First-principles data

Calculations on the face-centered cubic Ag(100)/trirutile MgSb₂O₆(100) interface with r2SCAN+rVV10 yield a shortest nearest-neighbor distance across the interface of 2.22 angstrom and an interface dipole of -2.23 eV. Calculations on the delafossite PtCoO₂(112̄0)/trirutile ZnSb₂O₆(100) interface with r2SCAN+rVV10 yield a shortest nearest-neighbor distance across the interface of 1.78 angstrom and an interface dipole of -2.13 eV. With r2SCAN+rVV10, we obtain for the orthorhombic CuSe₂(101)/tetragonal PbF₄(001) interface a shortest nearest-neighbor distance across the interface of 2.00 angstrom and an interface dipole of -3.28 eV. With r2SCAN+rVV10, we obtain for the cubic Laves phase ScNi₂(100)/cubic CaO(100) interface a shortest nearest-neighbor distance across the interface of 1.93 angstrom and an interface dipole of 2.86 eV. Calculations on P63/mcm Ti5Si3(10-10) on Pnma SnSe(100) with r2SCAN+rVV10 yield a shortest nearest-neighbor distance across the interface of 2.50 angstrom and an interface dipole of 0.0800 eV. Calculations on the α-Tl(101̄0)/rhombohedral CdCl₂(0001) interface, coincidence cell 2 with r2SCAN+rVV10 yield a shortest nearest-neighbor distance across the interface of 3.55 angstrom and an interface dipole of -0.393 eV. With r2SCAN+rVV10, we obtain for the hexagonal WN(0001)/tetragonal Mo₂N(101) interface, coincidence cell 2 a shortest nearest-neighbor distance across the interface of 2.42 angstrom. With r2SCAN+rVV10, we obtain for the hexagonal Ti(0001)/orthorhombic Sb₂S₃(101) interface a shortest nearest-neighbor distance across the interface of 2.33 angstrom and an interface dipole of -0.553 eV. With r2SCAN+rVV10, we obtain for the bct In(110)/grossite CaAl₄O₇(111̄) interface a shortest nearest-neighbor distance across the interface of 2.23 angstrom. Calculations on the cubic TiN(100)/orthorhombic SrCO₃(001) interface with r2SCAN+rVV10 yield a shortest nearest-neighbor distance across the interface of 2.23 angstrom and an interface dipole of 2.43 eV. With r2SCAN+rVV10, we obtain for the wolframite-type ZnWO₄(010)/SiO₂(001) (I4̄2d) interface a shortest nearest-neighbor distance across the interface of 1.72 angstrom and an interface dipole of -3.08 eV. With r2SCAN+rVV10, we obtain for Cmcm YGe(001) on Fm-3m K2Te(110) a shortest nearest-neighbor distance across the interface of 3.06 angstrom and an interface dipole of 0.784 eV. Calculations on the cubic CaS(100)/cubic CoAl₂O₄(100) interface with r2SCAN+rVV10 yield a shortest nearest-neighbor distance across the interface of 2.16 angstrom and an interface dipole of -2.06 eV. Calculations on Fm-3m Au(111) on P2/c MgWO4(010) with r2SCAN+rVV10 yield a shortest nearest-neighbor distance across the interface of 2.75 angstrom and an interface dipole of 0.474 eV. Calculations on the cubic RuAl(110)/B3 BeTe(110) interface with r2SCAN+rVV10 yield a shortest nearest-neighbor distance across the interface of 2.16 angstrom and an interface dipole of 0.543 eV. Calculations on the hexagonal Co(101̄0)/rhombohedral InF₃(101̄4) interface, coincidence cell 2 with r2SCAN+rVV10 yield a shortest nearest-neighbor distance across the interface of 1.94 angstrom and an interface dipole of -2.75 eV. With r2SCAN+rVV10, we obtain for the tetragonal MoSi₂(001)/hexagonal AlN(101̄0) interface a shortest nearest-neighbor distance across the interface of 1.82 angstrom and an interface dipole of 1.04 eV. With r2SCAN+rVV10, we obtain for the cubic NaCl(110)/rhombohedral BiAlO₃(112̄0) interface a shortest nearest-neighbor distance across the interface of 2.47 angstrom. Calculations on the cubic TiN(100)/cubic CaO(100) interface with r2SCAN+rVV10 yield a shortest nearest-neighbor distance across the interface of 2.12 angstrom and an interface dipole of 1.32 eV. With r2SCAN+rVV10, we obtain for the hexagonal Nb₄AlC₃(0001)/hexagonal MgTe(112̄0) interface a shortest nearest-neighbor distance across the interface of 2.83 angstrom and an interface dipole of 0.659 eV. Calculations on the rhombohedral Ni₃C(101̄4)/β-Li₃Sb(110) interface with r2SCAN+rVV10 yield a shortest nearest-neighbor distance across the interface of 2.22 angstrom and an interface dipole of 0.825 eV. Calculations on P63/mmc V2AlC(0001) on P21 HfZrO4(102) [ferroelectric hafnia (210)] with r2SCAN+rVV10 yield a shortest nearest-neighbor distance across the interface of 2.06 angstrom and an interface dipole of 1.72 eV. Calculations on Fm-3m Pt(111) on R32 Ga7Te10(01-12) with r2SCAN+rVV10 yield a shortest nearest-neighbor distance across the interface of 2.38 angstrom and an interface dipole of 0.886 eV. With r2SCAN+rVV10, we obtain for the CsCl-type TbMg(100)/t-ZrO₂(100) interface a shortest nearest-neighbor distance across the interface of 2.26 angstrom and an interface dipole of 0.616 eV. Calculations on the cubic CoSi₂(111)/trigonal CaO₂H₂(0001) interface with r2SCAN+rVV10 yield a shortest nearest-neighbor distance across the interface of 2.85 angstrom and an interface dipole of 0.702 eV. With r2SCAN+rVV10, we obtain for the orthorhombic Ag₃Sn(001)/rhombohedral LiNbO₃(112̄0) interface a shortest nearest-neighbor distance across the interface of 2.25 angstrom and an interface dipole of -0.0162 eV. Calculations on the cubic BaNbO₃(110)/monoclinic AlWO₄(201̄) interface with r2SCAN+rVV10 yield a shortest nearest-neighbor distance across the interface of 1.94 angstrom and an interface dipole of -2.69 eV. Calculations on Fm-3m KF(100) on P43212 SiO2(101), fit 2 with r2SCAN+rVV10 yield a shortest nearest-neighbor distance across the interface of 1.60 angstrom. Calculations on the orthorhombic LaRh(111)/cubic CaO(100) interface with r2SCAN+rVV10 yield a shortest nearest-neighbor distance across the interface of 2.27 angstrom and an interface dipole of 1.57 eV. Calculations on the hexagonal YCu₅(0001)/tetragonal YPO₄(110) interface with r2SCAN+rVV10 yield a shortest nearest-neighbor distance across the interface of 2.24 angstrom and an interface dipole of 0.251 eV. Calculations on R-3m Ti5Al2C3(0001) on P63/mmc BN(0001) with r2SCAN+rVV10 yield a shortest nearest-neighbor distance across the interface of 2.17 angstrom and an interface dipole of 1.96 eV. Calculations on P6/mmm NdGa2(0001) on F-43m GaSb(111)A, fit 3 with r2SCAN+rVV10 yield a shortest nearest-neighbor distance across the interface of 2.95 angstrom and an interface dipole of -0.363 eV.